First-principles data

DD-r2SCAN gives the Zn(i) defect in diamond cubic silicon [Fd-3m] (net spin 1 μB at charge +1 and 0 μB at charge 0) a (1+/0) CTL above the VBM of 0.66 eV and a (1+/0) CTL below the CBM of 0.48 eV. r²SCAN predicts that the F(C) defect in diamond (carbon) (in its lowest form at each charge) has a (0/1−) CTL above the VBM of 2.97 eV, a ∂(ε(0/-1) − E_VBM)/∂P of 2 meV/GPa and a d[E_C − ε(0/-1)]/dP of 3 meV/GPa.